Calculated properties

When Ba3SrMo2O9 in P-3m1 is calculated with r2SCAN+U, the largest sphere-integrated spin magnetic moment is 0.48 μB. When Fe₃Ba₅F₁₉ in I4/m is calculated with r2SCAN+U, the largest sphere-integrated spin magnetic moment is 4.07 μB, the average spin splitting in the highest 1 eV of occupied states is 0.005 eV, the average spin splitting in the lowest 1 eV of unoccupied states is 0.00 eV and the E(best non-AM order) − E(best AM order) is 0.0 meV per magnetic atom. We ran DFT (r2SCAN) on Ga₂IrCoFe₂Ti₂ in P4̄m2 and found that its largest sphere-integrated spin magnetic moment is 0.72 μB. When MnZr₆S₂ in P6̄2m is calculated with DFT (r2SCAN), the largest sphere-integrated spin magnetic moment is 2.39 μB. When Sr2La2Mn4O11 in I4/mmm is calculated with r2SCAN+U, the largest sphere-integrated spin magnetic moment is 3.26 μB. When PdNaF₄ in P2₁/c is calculated with DFT (r2SCAN), the largest sphere-integrated spin magnetic moment is 0.54 μB, the average spin splitting in the highest 1 eV of occupied states is 0.020 eV, the average spin splitting in the lowest 1 eV of unoccupied states is 0.18 eV and the E(best non-AM order) − E(best AM order) is 0.0 meV per magnetic atom. We ran DFT (r2SCAN) on Au₂V₃ in I4/mmm and found that its largest sphere-integrated spin magnetic moment is 1.48 μB. We ran r2SCAN+rVV10 on CrN₂Se₂ in C2/m and found that its largest sphere-integrated spin magnetic moment is 2.49 μB.